Within r²SCAN, orthorhombic W₃Mo₄ (Fmm2, No. 42) (uniaxially strained by +1.6% along [001]) is found to have a longest W bond length in the first coordination shell of 2.767 angstrom and an avg. transverse strain ε_T of -0.470 %.
Within r2SCAN+rVV10, orthorhombic Mo₃WTe₈ (Imm2, No. 44) (uniaxially strained by -0.8% along [100]) is found to have a longest W bond length in the first coordination shell of 2.726 angstrom and an avg. transverse strain ε_T of 0.168 %.
monoclinic ScWMo₄ (C2/m, No. 12) (uniaxially strained by -1% along [001]) was studied in r²SCAN, where its longest W bond length in the first coordination shell equals 2.782 angstrom and its avg. transverse strain ε_T equals 0.246 %.
Within r²SCAN, monoclinic TiWNi₂Si₂ (P2₁/m, No. 11) (pressurized to 2.5 GPa) is found to have a longest W bond length in the first coordination shell of 3.219 angstrom and a volume change of -1.096 %.
Within r²SCAN, Hf2W2N3 (Imm2) (-2% biaxial strain in the (010) plane) is found to have a longest W bond length in the first coordination shell of 2.269 angstrom and a strain perpendicular to the (010) plane of 0.985 %.
Within r2SCAN+rVV10, orthorhombic MoW₃Te₈ (Imm2, No. 44) (+1% isotropic strain within the (010) plane) is found to have a longest W bond length in the first coordination shell of 2.733 angstrom and a strain perpendicular to the (010) plane of -0.492 %.
Within HSE, Sr3WO6 (C2/m) (-1% biaxial strain in the (010) plane) is found to have a longest W bond length in the first coordination shell of 1.924 angstrom and a strain perpendicular to the (010) plane of 0.824 %.
Within r²SCAN, monoclinic Cr₃WB₄ (Pc, No. 7) (-1.2% isotropic strain within the (001) plane) is found to have a longest W bond length in the first coordination shell of 2.329 angstrom and a strain perpendicular to the (001) plane of 0.735 %.
Within r²SCAN, WMoP2Sb2 (Cm) (+1.2% biaxial strain in the (001) plane) is found to have a longest W bond length in the first coordination shell of 2.837 angstrom and a strain perpendicular to the (001) plane of -0.853 %.
Within r²SCAN, WCo2 (C2/m) (at 6 GPa) is found to have a longest W bond length in the first coordination shell of 2.762 angstrom and a volume change of -1.883 %.
orthorhombic TaW₃Se₈ (Imm2, No. 44) (uniaxially strained by +1.5% along [100]) was studied in r2SCAN+D3(BJ), where its longest W bond length in the first coordination shell equals 2.551 angstrom and its avg. transverse strain ε_T equals -0.260 %.
orthorhombic W₃TaB₄ (Amm2, No. 38) (+2% isotropic strain within the (100) plane) was studied in r²SCAN, where its longest W bond length in the first coordination shell equals 2.582 angstrom and its strain perpendicular to the (100) plane equals -1.404 %.
Within r2SCAN+D3(BJ), monoclinic W₂VS₃Se₃ (Cm, No. 8) (-3% isotropic strain within the (100) plane) is found to have a longest W bond length in the first coordination shell of 2.547 angstrom and a strain perpendicular to the (100) plane of 2.197 %.
orthorhombic TaW₃ (Immm, No. 71) (+3% isotropic strain within the (100) plane) was studied in r²SCAN, where its longest W bond length in the first coordination shell equals 2.841 angstrom and its strain perpendicular to the (100) plane equals -2.166 %.
Within HSE, monoclinic WAlO₄ (C2/m, No. 12) (+3% isotropic strain within the (100) plane) is found to have a longest W bond length in the first coordination shell of 2.053 angstrom and a strain perpendicular to the (100) plane of -2.844 %.
orthorhombic W₃MoS₈ (Imm2, No. 44) (pressurized to 8 GPa) was studied in r2SCAN+D3(BJ), where its longest W bond length in the first coordination shell equals 2.383 angstrom and its volume change equals -9.842 %.
orthorhombic WSnO₄ was studied in HSE, where its longest W bond length in the first coordination shell equals 2.145 angstrom.
orthorhombic WV₃O₈ (Cmmm, No. 65) (-1% isotropic strain within the (001) plane) was studied in r²SCAN, where its longest W bond length in the first coordination shell equals 1.928 angstrom and its strain perpendicular to the (001) plane equals 0.808 %.
WInO4 (Cmmm) (+1% uniaxial strain along [010]) was studied in r²SCAN, where its longest W bond length in the first coordination shell equals 2.039 angstrom and its avg. transverse strain ε_T equals -0.214 %.
Within r²SCAN, orthorhombic VW₃O₈ (Immm, No. 71) (uniaxially strained by -2.4% along [001]) is found to have a longest W bond length in the first coordination shell of 2.074 angstrom and an avg. transverse strain ε_T of 0.566 %.
orthorhombic Mo₂WPt₆Cu₃ (Cmmm, No. 65) (+1% isotropic strain within the (001) plane) was studied in r²SCAN, where its longest W bond length in the first coordination shell equals 2.802 angstrom and its strain perpendicular to the (001) plane equals -1.236 %.
Within HSE, monoclinic Sr₂MnWO₆ (P2₁/c, No. 14) (+0.8% isotropic strain within the (100) plane) (remark: not the ground state) is found to have a longest W bond length in the first coordination shell of 1.920 angstrom and a strain perpendicular to the (100) plane of -0.632 %.
Within r²SCAN, monoclinic Zr₂W₂N₃ (C2/m, No. 12) (uniaxially strained by -1.6% along [100]) is found to have a longest W bond length in the first coordination shell of 2.163 angstrom and an avg. transverse strain ε_T of 0.466 %.
WMo (Cmm2) (+1% biaxial strain in the (001) plane) was studied in r²SCAN, where its longest W bond length in the first coordination shell equals 2.769 angstrom and its strain perpendicular to the (001) plane equals -0.879 %.
Within r²SCAN, monoclinic TaW₇ (C2/m, No. 12) (uniaxially strained by -0.8% along [100]) is found to have a longest W bond length in the first coordination shell of 2.776 angstrom and an avg. transverse strain ε_T of 0.248 %.
WNb3S7Te (Pm) (+2.4% biaxial strain in the (001) plane) was studied in r2SCAN+rVV10, where its longest W bond length in the first coordination shell equals 2.445 angstrom and its strain perpendicular to the (001) plane equals -0.756 %.
orthorhombic WAu₃ (Pmmn, No. 59) (uniaxially strained by +0.75% along [010]) was studied in r²SCAN, where its longest W bond length in the first coordination shell equals 3.030 angstrom and its avg. transverse strain ε_T equals -0.281 %.
Within r²SCAN, orthorhombic VWB₄ (Pmmm, No. 47) (uniaxially strained by +1% along [100]) is found to have a longest W bond length in the first coordination shell of 2.361 angstrom and an avg. transverse strain ε_T of -0.237 %.
triclinic cupric tungstate (P1̄, No. 2) (+1.2% isotropic strain within the (001) plane) was studied in r²SCAN, where its longest W bond length in the first coordination shell equals 2.190 angstrom and its strain perpendicular to the (001) plane equals -1.147 %.
Within r²SCAN, orthorhombic V₂WSi₆ (C222, No. 21) is found to have a longest W bond length in the first coordination shell of 2.658 angstrom.
orthorhombic tungsten monoboride (-1.2% isotropic strain within the (001) plane) was studied in r²SCAN, where its longest W bond length in the first coordination shell equals 2.447 angstrom and its strain perpendicular to the (001) plane equals 1.012 %.
Within r²SCAN, orthorhombic YWO₄ (Cmmm, No. 65) (-1.5% isotropic strain within the (010) plane) is found to have a longest W bond length in the first coordination shell of 2.043 angstrom and a strain perpendicular to the (010) plane of 0.816 %.